Q: What does r2SCAN+rVV10 give for triclinic C10H12ClF6N4OPPtS (P-1)?
A: The mean Bader basin volume V_Bader of S is 10.2 Å³, the mean Bader basin volume V_Bader of Cl is 30.7 Å³ and the mean Bader basin volume V_Bader of F is 14.7 Å³.

Q: What does r²SCAN give for orthorhombic Al2La3Ca (Pmc21)?
A: The mean Bader basin volume V_Bader of Ca is 17.1 Å³, the mean Bader basin volume V_Bader of La is 28.7 Å³ and the mean Bader basin volume V_Bader of Al is 40.1 Å³.

Task: estimate the r²SCAN result for Ni5Zn2AlB2 (P4/mbm).
Answer: mean Bader basin volume V_Bader of Ni 12.3 Å³, mean Bader basin volume V_Bader of Zn 10.9 Å³, mean Bader basin volume V_Bader of Al 6.2 Å³ and mean Bader basin volume V_Bader of B 7.3 Å³

Task: estimate the r²SCAN result for MgInGaSn (F-43m).
Answer: mean Bader basin volume V_Bader of Mg 8.4 Å³, mean Bader basin volume V_Bader of In 29.3 Å³, mean Bader basin volume V_Bader of Ga 21.7 Å³ and mean Bader basin volume V_Bader of Sn 33.7 Å³

Q: What does r²SCAN give for LaCo2Al9 (P6/mmm)?
A: The mean Bader basin volume V_Bader of La is 25.2 Å³, the mean Bader basin volume V_Bader of Co is 34.2 Å³ and the mean Bader basin volume V_Bader of Al is 12.3 Å³.

Task: estimate the r²SCAN result for Ba3Ir2Ga (P21/c).
Answer: mean Bader basin volume V_Bader of Ba 31.4 Å³, mean Bader basin volume V_Bader of Ir 35.0 Å³ and mean Bader basin volume V_Bader of Ga 29.4 Å³

Q: What does r²SCAN give for orthorhombic Zn5Ir6Ti (Cmmm)?
A: The mean Bader basin volume V_Bader of Ti is 8.2 Å³, the mean Bader basin volume V_Bader of Ir is 18.0 Å³ and the mean Bader basin volume V_Bader of Zn is 9.6 Å³.

Q: What does r2SCAN+rVV10 give for tetragonal RhLa3Te2 (I4/mmm)?
A: The mean Bader basin volume V_Bader of La is 24.1 Å³, the mean Bader basin volume V_Bader of Rh is 35.1 Å³ and the mean Bader basin volume V_Bader of Te is 41.8 Å³.

Q: What does r²SCAN give for monoclinic Al7Zn4Ca3 (C2/m)?
A: The mean Bader basin volume V_Bader of Ca is 13.8 Å³, the mean Bader basin volume V_Bader of Zn is 24.6 Å³ and the mean Bader basin volume V_Bader of Al is 18.2 Å³.

Q: What does r²SCAN give for Pb2Rh2O7 (Fd-3m)?
A: The mean Bader basin volume V_Bader of Pb is 15.4 Å³, the mean Bader basin volume V_Bader of Rh is 11.3 Å³ and the mean Bader basin volume V_Bader of O is 11.1 Å³.

Q: What does r2SCAN+rVV10 give for RbTe6 (C2/c)?
A: The mean Bader basin volume V_Bader of Rb is 27.0 Å³ and the mean Bader basin volume V_Bader of Te is 37.3 Å³.

Q: What does r²SCAN give for hexagonal Ga3Pd2Ca (P6/mmm)?
A: The mean Bader basin volume V_Bader of Ca is 13.8 Å³, the mean Bader basin volume V_Bader of Pd is 20.8 Å³ and the mean Bader basin volume V_Bader of Ga is 17.2 Å³.

Task: estimate the r2SCAN+U result for triclinic Np3SmK4O12 (P-1).
Answer: mean Bader basin volume V_Bader of K 18.5 Å³, mean Bader basin volume V_Bader of Sm 15.5 Å³, mean Bader basin volume V_Bader of Np 14.3 Å³ and mean Bader basin volume V_Bader of O 15.4 Å³

Task: estimate the r²SCAN result for CsSr2OsO5 (Immm).
Answer: mean Bader basin volume V_Bader of Cs 29.6 Å³, mean Bader basin volume V_Bader of Sr 16.6 Å³, mean Bader basin volume V_Bader of Os 10.8 Å³ and mean Bader basin volume V_Bader of O 13.9 Å³

Q: What does r²SCAN give for orthorhombic RhNi2Fe3 (Cmmm)?
A: The mean Bader basin volume V_Bader of Fe is 10.7 Å³, the mean Bader basin volume V_Bader of Ni is 12.0 Å³ and the mean Bader basin volume V_Bader of Rh is 15.6 Å³.

Q: What does r2SCAN+U give for monoclinic PuCdBaO5 (C2/c)?
A: The mean Bader basin volume V_Bader of Ba is 26.1 Å³, the mean Bader basin volume V_Bader of Cd is 18.8 Å³, the mean Bader basin volume V_Bader of Pu is 13.9 Å³ and the mean Bader basin volume V_Bader of O is 16.3 Å³.